PBEsol (partly with r²SCAN force constants) + T-matrix and Boltzmann transport gives a Ru dopant on an Al site (Ru(Al)) in AlAs (q = +1, defect density 1×10²⁰ cm⁻³, without phonon-carrier scattering) (remark: the same calculation in r2SCAN missed its lab check on dopants that give free carriers; the defect's scattering is probably a little low) a phonon thermal conductivity at 300 K with defect-induced force-constant changes but no mass difference of 53.7 W/mK.
PBEsol (partly with r²SCAN force constants) + T-matrix and Boltzmann transport gives a Mo dopant on a Si site (Mo(Si)) in 3C-SiC in F-43m (neutral charge state, spin magnetic moment 2 μB) (remark: the same calculation in r2SCAN missed its lab check; leaves out scattering by the defect's spin or reorientation; may not be converged in the phonon mesh; rough, as it's largely extrapolated to long waves; from a small supercell, whose images affect the defect strongly) a lattice thermal conductivity κL (300 K, 1e21 defects/cm³) of 70.1 W/mK.
r²SCAN + T-matrix and Boltzmann transport gives Co on Al's site in wurtzite AlN in P63mc (charge -1, 3 unpaired electrons, no free-carrier scattering, 1e20 defects/cm³, averaged over directions) (remark: this method missed its lab check on dopants that give free carriers; leaves out scattering by the defect's spin or reorientation) a phonon thermal conductivity at 300 K with the defect's mass mismatch but unchanged force constants of 219 W/mK.
r²SCAN + T-matrix and Boltzmann transport gives a substitutional F impurity (F(C)) in cubic C in Fd-3m (q = -1, S = 2/2, without phonon–carrier scattering, n_def = 1×10²⁰ cm⁻³) (remark: this method missed its lab check on dopants that give free carriers; leaves out scattering by the defect's spin or reorientation) a LTC at 300 K with a 20 nm boundary MFP of 61.5 W/mK, a LTC at 300 K with a 100 nm boundary MFP of 159 W/mK and a LTC at 300 K with a 1000 nm boundary MFP of 300 W/mK.
r²SCAN + T-matrix and Boltzmann transport gives a N dopant on an O site (N(O)) in tetragonal rutile SnO2 (charge q = 0, spin moment 1 μB, n_def = 1×10²⁰ cm⁻³, orientationally averaged) (remark: this method missed its lab check; leaves out scattering by the defect's spin or reorientation) a phonon thermal conductivity at 300 K with the defect's mass mismatch but unchanged force constants of 47.1 W/mK and a phonon thermal conductivity at 300 K with defect-induced force-constant changes but no mass difference of 45.6 W/mK.
HSE06 (partly with r²SCAN force constants) + T-matrix and Boltzmann transport predicts that an Ar interstitial defect (Ar(i)) in Si (neutral, defect concentration 1 × 10²⁰ cm⁻³) (remark: the same calculation in r2SCAN missed its lab check) has a LTC at 300 K with a 20 nm boundary MFP of 12.5 W/mK, a LTC at 300 K with a 100 nm boundary MFP of 23.5 W/mK and a LTC at 300 K with a 1000 nm boundary MFP of 41.4 W/mK.
PBEsol (partly with r²SCAN force constants) + T-matrix and Boltzmann transport gives Sn on Al's site in alpha-Al2O3 in R-3c (charge +1, no free-carrier scattering, averaged over directions) (remark: the same calculation in r2SCAN missed its lab check on dopants that give free carriers; the defect's scattering is probably a little low) a lattice thermal conductivity (LTC) with 1 × 10^17 defects/cm^3 at T = 300 K of 36.4 W/mK, a lattice thermal conductivity at 300 K for a defect concentration of 1 × 10¹⁸ cm⁻³ of 36.3 W/mK, a κL at 300 K with 1 × 10¹⁹ defects/cm³ of 34.8 W/mK, a lattice thermal conductivity at 300 K for a defect concentration of 1 × 10²⁰ cm⁻³ of 27.3 W/mK and a lattice thermal conductivity κL (300 K, 1e21 defects/cm³) of 13.9 W/mK.
PBEsol (partly with r²SCAN force constants) + T-matrix and Boltzmann transport predicts that Sb on Mg's site in MgO in Fm-3m (charge +1, no free-carrier scattering, 1e20 defects/cm³) (remark: the same calculation in r2SCAN missed its lab check on dopants that give free carriers) has a phonon thermal conductivity at 300 K with the defect's mass mismatch but unchanged force constants of 43.8 W/mK.